Calculated properties

We ran LDA against the same mixture on rhombohedral LiPdF2 (R-3m, No. 166) (compare: mixture) and found that its formation energy with respect to competing phases (LDA) is -29 meV atom⁻¹.